Computed values

Task: estimate the r²SCAN result for an O atom (bonded to 1 In and 2 Ga at 1.83 to 2.16 Å) in a-InGaZnO4 at a low density of 5.53 g/cm³ (defect-free, quenched sample 4) (remark: such values missed their lab check; a learned potential made the glass).
Answer: quadrupole coupling C_Q of ¹⁷O 3.84 MHz and field-gradient asymmetry η 0.85